First-principles data

With r2SCAN+rVV10, we obtain for Pd_Hg in α-HgS (1 in every 12 substituted) a ΔE_sub of 0.74 eV.